{"formula": "amorphous InGaZnO4 cooled from the melt at 3 K/ps", "case": "In atom (bonded to 6 O; 3.23 Å from the defect) at an O vacancy holding one H (charge -1; as H on metal; the missing O was bonded to 1 In and 2 Ga; nearest metals Ga at 1.6 Å, In at 1.6 Å, Ga at 2.2 Å, In at 3.1 Å and Ga at 3.6 Å)", "xc": "r2SCAN", "remark": "not checked against measurements; a learned potential made the glass; metals trap two of the electrons, and in HSE06 such forms are almost never as stable as charge +1; without the cell's charged background, about 0.2 eV higher per unit of positive charge; with the core hole its sign may differ", "initial-state chemical shift of the In 1s binding energy from its mean in the defect-free film [eV]": -0.33, "change in the atom's initial-state In 1s binding energy on introducing the defect [eV]": -0.05}